DFT results

Calculations on Ag1 Au2 Sn1 [P-6m2] with DFT-PBEsol yield a min. optical phonon freq. at Γ (imag. as negative) of 77.75 cm⁻¹.

Calculations on Ca2FeTeO6 [Fm-3m] with SevenNet-l3i5 (machine-learned potential) yield a min. optical phonon freq. at Γ (imag. as negative) of -232.6 cm⁻¹.

With DFT-PBEsol, we obtain for Al2 Cu1 Ir1 [P4/mmm] (at 4 GPa) a min. optical phonon freq. at Γ (imag. as negative) of 129.1 cm⁻¹.

With DFT-PBE, we obtain for C3 Hf1 Ta2 [I4/mmm] a min. optical phonon freq. at Γ (imag. as negative) of 136.6 cm⁻¹.

Calculations on Ba2 O6 Sc1 Ta1 [P4/mmm] with DFT (LDA) yield a min. optical phonon freq. at Γ (imag. as negative) of 42.14 cm⁻¹.

Calculations on Al1 H3 [R-3c] (-2% uniaxial strain along [0001]) with PET-OMAD-S (machine-learned potential) yield a min. optical phonon freq. at Γ (imag. as negative) of 290.6 cm⁻¹.

With EAM (force field), we obtain for L12 Cu3Au [Pm-3m] a min. optical phonon freq. at Γ (imag. as negative) of 117.4 cm⁻¹.

Calculations on Al3 As2 Sb1 [P3m1] with MACE-MPA-0 (machine-learned potential) yield a min. optical phonon freq. at Γ (imag. as negative) of 55.23 cm⁻¹.

Calculations on anatase-type SnO2 [I41/amd] (on the lattice of ZrO2) with DFT-PBEsol yield a min. optical phonon freq. at Γ (imag. as negative) of 140.3 cm⁻¹ and a ⟨ε_∞⟩ of 4.420. Experiment gives unstrained SnO2 (P42/mnm) an electronic permittivity of 4.1 (approximate value).

With DFT-PBEsol, we obtain for Al1 Mo1 Ru2 [Fm-3m] (at 9 GPa) a min. optical phonon freq. at Γ (imag. as negative) of 170.1 cm⁻¹.

With DFT-PBEsol, we obtain for B4 MgO a min. optical phonon freq. at Γ (imag. as negative) of 191.9 cm⁻¹.

With PET-OMAD-S (machine-learned potential), we obtain for Ga1 In3 S4 [I422] a min. optical phonon freq. at Γ (imag. as negative) of -58.68 cm⁻¹.